Computed values

[DFT-r2SCAN] ordered Cs1.5Rb0.5Te0.5S0.5Se2 in #8: conduction-band effective mass = 0.53 m_0
[DFT-HSE06] NbCoCuIn in F-43m: conduction-band effective mass = 0.90 m_0
[DFT-PBEsol] HgZnCd2S4 in Amm2: conduction-band effective mass = 0.08 m_0
[DFT-PBEsol] CsZnInP2 in #12: conduction-band effective mass = 0.36 m_0
[optPBE-vdW] RbInP in #12: conduction-band effective mass = 0.33 m_0
[DFT-PBEsol] BaMg2PNO8 in #143: conduction-band effective mass = 0.52 m_0
[DFT-PBEsol] ordered Cd0.6Zn0.4Se0.4Te0.6 in #160: conduction-band effective mass = 0.06 m_0
[DFT (LDA)] ordered In0.5Ga0.5S in #15: conduction-band effective mass = 0.31 m_0
[DFT-r2SCAN] Cs2Tl3I5 in C2/m: conduction-band effective mass = 0.94 m_0
[DFT-r2SCAN] Mg2Cd4S5Te in Cm: conduction-band effective mass = 0.18 m_0
[r²SCAN+SOC] CdAlSbS in #160: conduction-band effective mass = 0.16 m_0
[r²SCAN+rVV10] ZrRhAs in #216: conduction-band effective mass = 0.36 m_0